Simulation summary

compound  symmetry  system  measured  theory  result
AlBe2O2N  R3m, No. 160  -  -  r2SCAN meta-GGA  E_form -2.44 eV per atom
Sr2ZnSiS5  P21/c  -  -  r2SCAN meta-GGA  formation energy with respect to competing phases 43 meV/atom
VMoCoAgZnSi  Pm  -  -  r2SCAN meta-GGA  E_form -0.16 eV per atom
In2FeSiSe6  P-4, No. 81  -  -  r2SCAN+rVV10  E_form -0.54 eV per atom
HgSe (mercury selenide)  Pnma, No. 62  (011) slab  -  r2SCAN+rVV10  surface energy σ 0.29 J/m^2
MoSiO5  P2_1, No. 4  -  -  r2SCAN+rVV10  mass density 3.76 g cm⁻³; formation energy with respect to competing phases 18 meV/atom; cohesive energy Ec 6.07 eV per atom
N2O5  P6_3/mmc, No. 194  -  N2O5 (solid, P63/mmc): density 2000 kg/m³ (298 K)  r2SCAN+rVV10  mass density 1.78 g cm⁻³; cohesive energy Ec 3.48 eV per atom
RbK3Na2Al2H12  Pn-3m  -  -  r2SCAN meta-GGA  E_form -0.34 eV per atom
BaCeN2  P63/mmc  -  -  r2SCAN meta-GGA  optical dielectric constant calculated with r2SCAN 9.56
Y2Mn3Se3Br6  R3c  -  -  r2SCAN meta-GGA  cell volume per atom 32.6 Å³/atom
Ga3AlN4 (gallium aluminum nitride)  P6_3mc, No. 186  -  -  G0W0 from r2SCAN, before the exciton  computed G0W0 band gap without excitonic effects 4.17 eV
ZnGa2S4 (zinc gallium sulfide)  P-3m1, No. 164  -  -  HSE06 hybrid DFT  computed minimum direct band gap 0.93 eV
SrScO (strontium scandium oxide)  P2/c, No. 13  -  -  r2SCAN meta-GGA  cell volume per atom 26.8 Å³/atom
RbLiCl2  Cmcm  -  -  r2SCAN0  computed band-gap energy 7.65 eV
BaCuFeO3 (barium copper iron oxide)  I4mm, No. 107  -  -  r2SCAN+U  computed minimum direct band gap 1.12 eV
TiV2O4 (titanium vanadium oxide)  Fmm2, No. 42  -  -  r2SCAN+U  cell volume per atom 10.5 Å³/atom